Computed values

harmonic transition-state theory on optB88-vdW//rev-vdW-DF2 predicts that the fragmentation of surface-bound Ir(CH₂CHCH₂)₃ into surface-bound Ir(CH₂CHCH₂)₂ and CH₂CHCH₂ on the (111) face of iridium initially covered by 3.1 CH₂CHCH₂/nm² (1.61 nm² surface supercell) (remark: the same calculation in rev-vdW-DF2 missed its lab check on clean surfaces' barriers; may be too fast, as any rise to the separated fragments isn't counted) has a log10 of the forward rate constant in s⁻¹ at 200 °C of 8.6, a log10 of the forward rate constant in s⁻¹ at 300 °C of 9.5 and a log10 of the forward rate constant in s⁻¹ at 400 °C of 10.1. harmonic transition-state theory on optB88-vdW//rev-vdW-DF2 predicts that the reaction Rh(EtCp)(chd)* + O* → Rh(cyclo[C(CHCH3)CHCHCHCH])(chd)* + OH* on Rh(111) precovered with 7.6 O per nm² (1.57 nm² cell, chd: 1,3-cyclohexadiene) (remark: the same calculation in rev-vdW-DF2 missed its lab check on clean surfaces' barriers; the layer rearranges into a lower form than its reference; includes a transfer of charge that depends on the cell, and is probably overstated; the layer has a lower arrangement that the search missed; the search may have missed a lower arrangement of the layer; may be too fast, as any rise to the separated fragments isn't counted) has a common logarithm of the rate constant of the forward reaction in s⁻¹ per site, at 200 °C and unit coverages of 4.7, a common logarithm of the rate constant of the forward reaction in s⁻¹ per site, at 300 °C and unit coverages of 6.2 and a common logarithm of the rate constant of the forward reaction in s⁻¹ per site, at 400 °C and unit coverages of 7.2. harmonic transition-state theory on rev-vdW-DF2 predicts that the dissociation of adsorbed (CH₃)₃CNH₂ into adsorbed CH₃C(CH₂)(CH₃)NH₂ and H on Mo(110) at an EtCp precoverage of 2.3 nm⁻² (1.75 nm² surface supercell) (remark: this method missed its lab check on clean surfaces' barriers; may be too fast, as any rise to the separated fragments isn't counted) has a log10 of the forward rate constant in s⁻¹ at 200 °C of 5.7, a log10 of the forward rate constant in s⁻¹ at 300 °C of 6.8 and a log10 of the forward rate constant in s⁻¹ at 400 °C of 7.7. harmonic transition-state theory on r2SCAN+rVV10//rev-vdW-DF2 gives the reaction Ru(tmm)(CO)3* + O* → Ru(CO)3* + CH2C(CH2)CH2O* on Ru(10-15) precovered with 8.9 O per nm² (1.69 nm² cell, tmm: trimethylenemethane) (remark: the same calculation in rev-vdW-DF2 missed its lab check on clean surfaces' barriers; the layer rearranges into a higher form than its reference, and a lower one may exist; an adsorbed state may be short-lived; the layer rearranges into a lower form than its reference; the layer has a lower arrangement that the search missed; the barrier may be far too high, as the path may not begin at the reactant's lowest pose; the search may have missed a lower arrangement of the layer; the barrier may be too low, as DFT didn't follow the whole path; DFT didn't follow the whole path; may be too fast, as any rise to the separated fragments isn't counted) a common logarithm of the rate constant of the forward reaction in s⁻¹ per site, at 200 °C and unit coverages of -11.1, a common logarithm of the rate constant of the forward reaction in s⁻¹ per site, at 300 °C and unit coverages of -6.8 and a common logarithm of the rate constant of the forward reaction in s⁻¹ per site, at 400 °C and unit coverages of -3.7.